{"formula": "clean Mo(110)", "case": "Cl atom (in Cl3Si; bonded to Si) of the adsorbed product of the step SiCl4 → SiCl3* + Cl*, adsorbate coverage of 0.89 per nm²", "xc": "r²SCAN ΔSCF on r²SCAN+rVV10 geometries", "remark": "not checked against measurements; the product may have lower forms; a charge-transfer final state, so the main line may lie higher", "core-level Cl 2p3/2 binding-energy shift (relative to Cl bonded to Si in gaseous SiCl4, after adding the adsorbate-free surface's work function) [eV]": -2.78, "final-state (screening) part of the Cl 2p3/2 shift (relative to Cl bonded to Si in gaseous SiCl4, after adding the adsorbate-free surface's work function) [eV]": -2.39}
{"formula": "silicon-doped ZrO₂ in the polar Pca2_1 phase, Si on 6.25% of cation sites", "case": "ε = -1% (biaxial), (111) film, Zr₃₀Si₂O₆₄ SQS supercell, uniform P reversal, oxygen moving across the cation planes via a Pbcm structure", "xc": "DFT (PBEsol)", "remark": "the same calculation in r2SCAN+rVV10 missed its lab check; real films switch at far lower fields", "intrinsic coercive field from the path's steepest slope (forward) [MV/cm]": 24.6, "intrinsic coercive field from the path's steepest slope (backward) [MV/cm]": 15.3}
{"formula": "a-Si₃N₄ surface at coverages of 4.3 nm⁻² for NH₂ and 4.3 nm⁻² for NH", "case": "etch step (*N)2SiF2 + HCl(g) → (*N)SiClF2 + *NH (HCl breaking the Si-N back bond; once the site has reacted with 1 HF; the site also has a dative bond to *NH), at the Si that starts bonded to F at 1.64, F at 1.68, N at 1.86, N at 1.96 and N at 1.97 Å, whose 1.86 Å bond breaks, 1.16 nm² cell", "xc": "HSE06-D3(BJ)//r²SCAN+rVV10", "remark": "one patch of a glass that a learned potential made; one site of one small amorphous model; the saddle covers only a later part of the step; the surface is metastable, as it has a lower form", "theoretical gap of the thin slab with its surface states (at the transition state) [eV]": 4.60}
{"formula": "gas-phase dissociative electron attachment e⁻ + SnH2Et → SnHEt + H⁻", "xc": "r²SCAN-D4//ωB97X-D3(BJ)", "remark": "not checked against measurements", "thermochemical threshold energy at 0 K [eV]": 1.46}
{"formula": "gas-phase reaction Ru(C6H6)(chd) → Ru(C6H6) + chd", "case": "chd: 1,3-cyclohexadiene", "xc": "a collision-limit estimate on CCSD(T)//PBE0-D3(BJ) with Lindemann falloff", "remark": "not checked against measurements; the products need a change of spin", "log10 of an upper bound on the rate constant in s⁻¹ (300 °C, in 100 Pa of N2)": -13.9}
{"formula": "reaction of H₃PO₄ with the aluminum silicate model compound Al(OH)₂(H₂O)-OSi(OH)₃ to break the Al–O bond under aqueous conditions", "case": "3 extra explicit H2O, [etchant] = 1 M, incoming ligand coordinates to the metal first", "xc": "ωB97M-V/SMD//B3LYP-D4", "remark": "this method missed its lab check; the metal has fewer neighbors than in many solids, so may react far more easily than its film; the metal may hold too few waters; ωB97M-V's barriers on metals are below measured ones; forms with a further bridge, which can be much lower, were left out", "gas-phase electronic part of the Gibbs energy barrier at 25 °C [kJ/mol]": 109.3, "continuum solvation part of the Gibbs energy barrier at 25 °C [kJ/mol]": -59.4, "zero-point part of the Gibbs energy barrier at 25 °C [kJ/mol]": -11.1, "thermal enthalpy part of the Gibbs energy barrier at 25 °C [kJ/mol]": -3.9, "entropic (-TΔS) part of the Gibbs energy barrier at 25 °C [kJ/mol]": 6.9}
{"formula": "ScRu₂", "sg": "No. 194", "case": "r2SCAN-relaxed structure", "xc": "LAK + Boltzmann transport with a constant mean free path", "remark": "not checked against measurements", "transverse orbital magnetoresistance Δρ/ρ (averaged over three axes, with field times mean free path at 100 T nm) [%]": 2.1, "transverse orbital magnetoresistance Δρ/ρ (averaged over three axes, with field times mean free path at 1000 T nm) [%]": 52, "longitudinal orbital magnetoresistance Δρ/ρ (averaged over three axes, with field times mean free path at 100 T nm) [%]": 0.93, "longitudinal orbital magnetoresistance Δρ/ρ (averaged over three axes, with field times mean free path at 1000 T nm) [%]": 17}
{"formula": "ZrSi", "sg": "No. 63", "case": "vacant Zr site (VZr)", "xc": "r²SCAN + dilute-defect thermodynamics", "remark": "not checked against measurements", "effective formation energy at low temperature (stoichiometric crystal) [eV]": 2.27}